When an inhibitor layer of 1-hexene (bound by BuCHCH2 → BuCHCH2*) on bare Mo(110) (1.54 nm² cell, 0.7 molecules per nm²) is calculated with r2SCAN+rVV10 (remark: another form of the layer is likelier), the mean interatomic distance of the C-Mo bonds to the surface is 2.39 Å, the mean net Bader charge of the largest adsorbed fragment per molecule is -0.86 e and the supercell dipole moment change from the uninhibited surface, positive when the positive end points to the vacuum is 0.52 e Å.